DFT results

Sr2CoN2O8 (C2/m); MACE-MPA-0 (machine-learned potential); G_H 18.85 GPa; aggregate Young's modulus Y (VRH) 51.04 GPa; Poisson's ratio (Hill) 0.354; polycrystalline longitudinal sound velocity 4.782 km/s; isotropic aggregate V_S 2.274 km/s; θ_D^el 318.5 K
SrPbGe2O6 (Fm-3m); MACE-MPA-0 (machine-learned potential); G_H 101.0 GPa; aggregate Young's modulus Y (VRH) 252.5 GPa; C11 252.5 GPa; C12 126.6 GPa; C44 138.6 GPa; Poisson's ratio (Hill) 0.250
Pd3Zr (Pm-3m, cubic), on the lattice of YPd3; DFT (PBEsol) (remark: doubtful: differences from other cells or methods may come from unequal k-meshes, smearings or other settings); G_H 69.42 GPa; aggregate Young's modulus Y (VRH) 178.8 GPa; C11 216.1 GPa; C12 103.0 GPa; C44 79.63 GPa
CdCu2SSnTe3 (Cm, monoclinic); MACE-MPA-0 (machine-learned potential); G_H 15.55 GPa; aggregate Young's modulus Y (VRH) 41.70 GPa; Poisson's ratio (Hill) 0.341; polycrystalline longitudinal sound velocity 3.390 km/s; isotropic aggregate V_S 1.665 km/s; θ_D^el 182.0 K
Au2S3SeSiZn (Cm, monoclinic); PET-OMat-S (machine-learned potential); G_H 12.07 GPa; aggregate Young's modulus Y (VRH) 29.11 GPa; Poisson's ratio (Hill) 0.206; polycrystalline longitudinal sound velocity 2.369 km/s; isotropic aggregate V_S 1.442 km/s; θ_D^el 165.1 K
PtSi (C2/m); PET-OMAD-S (machine-learned potential); G_H 44.92 GPa; aggregate Young's modulus Y (VRH) 123.7 GPa; Poisson's ratio (Hill) 0.377; polycrystalline longitudinal sound velocity 4.378 km/s; isotropic aggregate V_S 1.947 km/s; θ_D^el 261.6 K
ZrRuCoAl (F-43m); MACE-MPA-0 (machine-learned potential); G_H 94.93 GPa; aggregate Young's modulus Y (VRH) 242.7 GPa; C11 299.1 GPa; C12 124.1 GPa; C44 100.2 GPa; Poisson's ratio (Hill) 0.278
Na2Zn2AsP (P-4m2); DFT (PBEsol); G_H 17.32 GPa; aggregate Young's modulus Y (VRH) 46.77 GPa; C11 77.09 GPa; C12 51.60 GPa; C13 27.08 GPa
CdK2O4Ti (I-4, tetragonal); r2SCAN meta-GGA; G_H 12.93 GPa; aggregate Young's modulus Y (VRH) 35.45 GPa; C11 107.1 GPa; C12 34.88 GPa; C13 45.87 GPa
Co3NiPd2 (Imma, orthorhombic); EAM (force field) (remark: doubtful: it relaxed to a cell whose proportions differ from the given one's by over 8%); G_H 54.46 GPa; aggregate Young's modulus Y (VRH) 147.8 GPa; Poisson's ratio (Hill) 0.357; polycrystalline longitudinal sound velocity 4.972 km/s; isotropic aggregate V_S 2.346 km/s; θ_D^el 338.3 K
Sr4N2HCl (R-3m); PET-OMAD-S (machine-learned potential); G_H 35.92 GPa; aggregate Young's modulus Y (VRH) 87.26 GPa; C11 104.3 GPa; C12 28.54 GPa; C13 23.01 GPa; C33 101.1 GPa
BaPt (P63/mmc); HISS; G_H 19.76 GPa; aggregate Young's modulus Y (VRH) 52.70 GPa; C11 74.80 GPa; C12 40.86 GPa; C13 33.98 GPa; C33 112.6 GPa
Ni4Zn3 (I4/mmm, tetragonal); PET-OMat-S (machine-learned potential); G_H 49.22 GPa; aggregate Young's modulus Y (VRH) 132.0 GPa; C11 214.8 GPa; C12 77.89 GPa; C13 125.3 GPa; C33 158.9 GPa
Br2Sn (P-3m1, trigonal); rev-vdW-DF2; G_H 7.47 GPa; aggregate Young's modulus Y (VRH) 19.36 GPa; C11 31.92 GPa; C12 10.87 GPa; C13 10.74 GPa
ordered InP0.8Sb0.2 (R3m, rhombohedral); PET-OMat-S (machine-learned potential); G_H 26.02 GPa; aggregate Young's modulus Y (VRH) 66.71 GPa; C11 88.67 GPa; C12 32.75 GPa; C13 28.76 GPa; C33 100.8 GPa
Ga2LaNi4Y (P-6m2, hexagonal); SevenNet-0 (machine-learned potential); G_H 25.36 GPa; aggregate Young's modulus Y (VRH) 68.23 GPa; C11 131.8 GPa; C12 66.91 GPa; C13 52.15 GPa; C33 82.18 GPa
Ru3PtNiAl5 (P4mm); SevenNet-l3i5 (machine-learned potential); G_H 46.37 GPa; aggregate Young's modulus Y (VRH) 128.2 GPa; C11 272.6 GPa; C12 145.5 GPa; C13 141.6 GPa; C33 240.9 GPa
MnFe7 (Im-3m); MEAM (force field); G_H 84.42 GPa; aggregate Young's modulus Y (VRH) 217.2 GPa; C11 237.3 GPa; C12 135.2 GPa; C44 118.2 GPa; Poisson's ratio (Hill) 0.286
GeSi3 (P-4m2); DFT (PBEsol); G_H 59.23 GPa; aggregate Young's modulus Y (VRH) 145.0 GPa; C11 174.7 GPa; C12 30.91 GPa; C13 57.71 GPa
AgCoLa2 (R3m, rhombohedral); PET-OMat-S (machine-learned potential); G_H 15.71 GPa; aggregate Young's modulus Y (VRH) 42.02 GPa; energy difference ΔE with respect to the P21/m phase 66.21 meV per atom; Poisson's ratio (Hill) 0.338; polycrystalline longitudinal sound velocity 3.091 km/s; isotropic aggregate V_S 1.530 km/s
AlV2 (I4/mmm, tetragonal); PET-OMat-S (machine-learned potential); G_H 72.07 GPa; aggregate Young's modulus Y (VRH) 186.3 GPa; C11 223.7 GPa; C12 157.5 GPa; C13 97.88 GPa; C33 206.1 GPa
Cu4IrNb (F-43m, cubic); HISS; G_H 91.41 GPa; aggregate Young's modulus Y (VRH) 240.9 GPa; C11 378.0 GPa; C12 141.1 GPa; C44 76.79 GPa; Poisson's ratio (Hill) 0.318
Lu2Pt3PdGa2 (P3m1); MACE-MPA-0 (machine-learned potential); G_H 39.72 GPa; aggregate Young's modulus Y (VRH) 107.6 GPa; C11 179.1 GPa; C12 113.9 GPa; C13 83.13 GPa; C33 189.6 GPa
As3B4P (P-43m, cubic); DFT-LDA; G_H 141.2 GPa; aggregate Young's modulus Y (VRH) 325.1 GPa; C11 306.0 GPa; C12 80.15 GPa; C44 163.9 GPa